First-principles data

crystal, system, theory, remark, result
the Σ7 (111) twist grain boundary in fcc Ir, -, GGA-PBEsol, the same calculation in r2SCAN missed its lab check, excess energy of the grain boundary per unit area 0.942 J/m2
clean Pt(111), "reaction Mo(C6H6)2 → C12H11Mo* + H* (by C-H scission), 1.07 nm² supercell, gas pressure 10 Pa", transition-state theory on optB88-vdW//r²SCAN+rVV10, r2SCAN+rVV10 missed its lab check on sticking probabilities; crowded by its periodic images; its electronic state is in doubt, log10 of the backward rate constant (s⁻¹) at 250 °C 4.1; log10 of the reaction probability per impingement at T = 250 °C 0.0
short-circuited Ag(111)/Hf₀.₅Zr₀.₅O₂(001)/Ag(111) capacitor with a polar Pca2_1 film, "8 cation layers, ordered alloy, fcc Ag strained to match the film, abrupt interfaces, single domain, polarization referenced to cubic fluorite, layers numbered along the polarization direction", r²SCAN+rVV10, not checked against measurements, layer-resolved out-of-plane cation–anion polar shift (cation layer 2) 0.31 Å; layer-resolved out-of-plane cation–anion polar shift (cation layer 3) 0.32 Å; layer-resolved out-of-plane cation–anion polar shift (cation layer 4) 0.32 Å; layer-resolved out-of-plane cation–anion polar shift (cation layer 5) 0.32 Å; layer-resolved out-of-plane cation–anion polar shift (cation layer 6) 0.33 Å; layer-resolved out-of-plane cation–anion polar shift (cation layer 7) 0.36 Å
gas-phase ligand exchange Ru(C2H5)Cp(CO)2 + AlI3 → RuCpI(CO)2 + Al(C2H5)I2, -, ωB97X-D3(BJ), -, Ru–I internuclear separation for the new bond in the first-listed product 2.65 Å; Ru–I Mayer bond order in the first product (new bond) 0.92; Hirshfeld atomic charge of ruthenium in product 1 0.29 e; r_Al–C (new bond in product 2) 1.94 Å; MBO of the newly formed Al–C bond in product 2 1.09; Hirshfeld partial charge q(Al) in the second product 0.43 e